According to DFT-HSE06, HgAuCu4Sb2S8 (Amm2) has a density of states within about 0.4 eV of the Fermi level of 0.238 states/eV per atom. At the r2SCAN+rVV10 level, a Ge_Si center (next to 1 Ni, 1 Si and 7 Zr) in Zr3NiSi3 (C2/m) (doped with 8.33% germanium) shows a density of states within about 0.4 eV of the Fermi level of 0.463 states/eV per atom. At the AM05 level, YIn3Ir4O14 (R-3m) shows a density of states within about 0.4 eV of the Fermi level of 0.534 states/eV per atom and a largest spin moment on one atom of 0.002 μB. According to DFT-HSE06, a Ti_Hf center in HfSb2 (P4/nmm) (substitution level 1/8) has a density of states within about 0.4 eV of the Fermi level of 0.287 states/eV per atom. At the DFT-HSE06 level, BaAg3Te3 (R-3) shows a density of states within about 0.4 eV of the Fermi level of 0.514 states/eV per atom. According to DFT (LDA), CaIrB (C2/m) has a density of states within about 0.4 eV of the Fermi level of 0.291 states/eV per atom. At the HISS+SOC level, Hf2Mo2C3Si (P3m1) shows a density of states within about 0.4 eV of the Fermi level of 0.299 states/eV per atom. According to optB88-vdW, a neutral Va_Pt center (8-fold site) in Ca2ZrPt3Ge4 (P-4m2) (30-atom host supercell) has a density of states within about 0.4 eV of the Fermi level of 0.482 states/eV per atom.